Calculated properties

According to a learned potential, on slabs that it relaxed and DFT didn't, MgCuIn (P-62m) has a weighted surface energy ⟨γ⟩ from the Wulff construction (slabs optimised with an ML potential, not with DFT) of 0.92 J/m^2, an area fraction of the dominant facet family in the Wulff shape (MLIP-relaxed slabs, no DFT relaxation) of 66 %, a flatness of the Wulff polyhedron based on surface slabs relaxed only with a machine-learned force field of 1.3, an equilibrium crystal shape (ECS) elongation from MLFF-relaxed slabs without DFT relaxation of 1 and a Wulff shape sphericity (MLIP-relaxed slabs, no DFT relaxation) of 0.94.
At the a learned potential, on slabs that it relaxed and DFT didn't level, BiTe (bismuth monotelluride) (No. 164) shows a weighted surface energy ⟨γ⟩ from the Wulff construction (slabs optimised with an ML potential, not with DFT) of 0.34 J/m^2, an area fraction of the dominant facet family in the Wulff shape (MLIP-relaxed slabs, no DFT relaxation) of 46 %, a flatness of the Wulff polyhedron based on surface slabs relaxed only with a machine-learned force field of 1.99, an equilibrium crystal shape (ECS) elongation from MLFF-relaxed slabs without DFT relaxation of 1 and a Wulff shape sphericity (MLIP-relaxed slabs, no DFT relaxation) of 0.83.